DFT results

Y10CuAu [I4/mmm, tetragonal]
functional: DFT (r2SCAN)
remark: without LO-TO splitting
highest Γ-point phonon frequency: 154 cm-1

ZrTi2CdIn2 [I4/mmm, tetragonal]
functional: DFT (r2SCAN)
remark: without LO-TO splitting
highest Γ-point phonon frequency: 246 cm-1

MnGaSi [I4/mmm, tetragonal], -1% (001) biaxial strain
functional: SevenNet-0 (machine-learned potential)
remark: doubtful: it relaxed to a cell whose proportions differ from the given one's by over 8%; without LO-TO splitting
highest Γ-point phonon frequency: 320 cm-1

InHgBi2As2 [Pm, monoclinic]
functional: DFT (r2SCAN)
remark: without LO-TO splitting
highest Γ-point phonon frequency: 151 cm-1

K3Ta2BiO9 [P-3m1, trigonal]
functional: WC
remark: without LO-TO splitting
highest Γ-point phonon frequency: 879 cm-1

In3Ge [I4/mmm]
functional: DFT-PBEsol
remark: without LO-TO splitting
highest Γ-point phonon frequency: 122 cm-1

ScO2 [P-1]
functional: DFT-PBEsol
remark: without LO-TO splitting
highest Γ-point phonon frequency: 1040 cm-1

Ba2AlTaO6 [Fm-3m, cubic]
functional: r2SCAN+D3(BJ)-ATM
remark: without LO-TO splitting
highest Γ-point phonon frequency: 789 cm-1

Zr5Ru3 [P4/mmm, tetragonal]
functional: hybrid DFT (HSE06)
remark: without LO-TO splitting
highest Γ-point phonon frequency: 263 cm-1

Hf2NbC3 [P-3m1, trigonal], [0001] axis strained by +1.6%, remaining dimensions unchanged
functional: DFT-PBEsol
remark: without LO-TO splitting
highest Γ-point phonon frequency: 631 cm-1

Hg4CdSe2Te3 [Imm2, orthorhombic], -1% (010) biaxial strain
functional: Stillinger-Weber (force field)
remark: without LO-TO splitting
highest Γ-point phonon frequency: 231 cm-1

In2Al5Sb4As3 [R3m], at 3 GPa
functional: DFT-PBEsol
remark: without LO-TO splitting
highest Γ-point phonon frequency: 380 cm-1

In2Ga3As4Bi [I-4m2, tetragonal]
functional: PET-MAD-S 1.6 (machine-learned potential)
remark: without LO-TO splitting
highest Γ-point phonon frequency: 257 cm-1

BeO [P4_2/mnm, tetragonal], +3% (110) biaxial strain
functional: r2SCAN+D3(BJ)
remark: without LO-TO splitting
highest Γ-point phonon frequency: 962 cm-1
measured: unstrained BeO (bromellite, P63mc): highest zone-centre phonon = 1097 cm⁻¹ (Raman)

BaLaCu2Ge2 [P4mm, tetragonal]
functional: DFT-PBEsol
remark: without LO-TO splitting
highest Γ-point phonon frequency: 200 cm-1

GeS2 [Fdd2, orthorhombic]
functional: DFT-PBEsol
remark: without LO-TO splitting
highest Γ-point phonon frequency: 428 cm-1

CaTi2O5 [C2, monoclinic]
functional: rigid-ion Morse (force field)
remark: without LO-TO splitting
highest Γ-point phonon frequency: 842 cm-1

Ti2MoVN4 [P3m1, trigonal], using the Cr2MoVN4 cell parameters
functional: DFT (r2SCAN)
remark: without LO-TO splitting
highest Γ-point phonon frequency: 702 cm-1

La4Sc [R-3m, rhombohedral], external pressure of 2 GPa
functional: hybrid DFT (HSE06)
remark: without LO-TO splitting
highest Γ-point phonon frequency: 161 cm-1

RbNaTeCl6 [P312], -3.6% uniaxial strain along [1-100]
functional: DFT-PBEsol
remark: without LO-TO splitting
highest Γ-point phonon frequency: 276 cm-1

TiNb3C3 [R3m, rhombohedral]
functional: DFT-PBEsol
remark: without LO-TO splitting
highest Γ-point phonon frequency: 689 cm-1

ScPdSn [F-43m, cubic]
functional: rev-vdW-DF2
remark: without LO-TO splitting
highest Γ-point phonon frequency: 207 cm-1

Hf2MnAu [P4/mmm, tetragonal], using the Hf2MoAu cell parameters
functional: PET-OMat-S (machine-learned potential)
remark: without LO-TO splitting
highest Γ-point phonon frequency: 189 cm-1

YAu4In [Cmmm]
functional: PET-OMat-S (machine-learned potential)
remark: without LO-TO splitting
highest Γ-point phonon frequency: 165 cm-1